| Formula | Space group | Case | Method | Remark | Result | experiment |
|---|---|---|---|---|---|---|
| Ge<sub>5</sub>C<sub>3</sub> | Cm, no. 8 | - | GFN1-xTB (tight binding) | - | volume 15.5 Å³/atom | - |
| SnAl<sub>3</sub>IrMn<sub>3</sub> | P-6m2, no. 187 | - | PBE | - | formation energy -0.07 eV/atom | - |
| CuSnO<sub>2</sub> | - | 2D sheet | PBE | doubtful | density of states within about 0.2 eV of the Fermi level 0.276 states/eV per atom | - |
| half-Heusler CoZrSb | - | - | PBEsol | - | formation energy -0.82 eV/atom | - |
| FeCoNiPb | F-43m | - | PBE | - | density 11.04 g/cm³; mean distance to the nearest neighbour 2.649 Å; lattice constant a 6.118 Å; mean distance from the Ni site to its 8 nearest neighbours 2.649 Å | - |
| PrBa<sub>2</sub>SbO<sub>6</sub> | Fm-3m, no. 225 | - | PBEsol | - | magnetic moment 0.20 μB/atom | - |
| half-Heusler YPdBi | F-43m | +2% uniaxial strain along [110] | r2SCAN | - | volume 25.2 Å³/atom | - |
| Na<sub>4</sub>H<sub>3</sub>F | Pm-3m, no. 221 | -0.5% uniaxial strain along [110] | PBEsol | doubtful | hole mass (harmonic mean over directions) 1.402 m_e | - |
| YNbO4 | P-4m2 | - | GW (G0W0@PBE) | - | calculated band gap 2.78 eV | YNbO4 (C2/c): optical gap = 4.1 eV (absorbance spectrum) |
| Sn<sub>4</sub>Ag | P-6m2, no. 187 | - | LDA | doubtful | density of states within about 0.2 eV of the Fermi level 0.386 states/eV per atom | - |
| Al<sub>3</sub>Ga<sub>3</sub>As<sub>5</sub>Sb | Cm, no. 8 | - | mBJ | - | hole mass (harmonic mean over directions) 0.247 m_e | - |
| AlZrB<sub>4</sub> | Pmmm, no. 47 | +1% biaxial strain in the (001) plane | PET-MAD-S 1.6 (machine-learned potential) | - | energy relative to the unstrained cell 2.270 meV/atom; mean in-plane stress, positive in tension 3.715 GPa | - |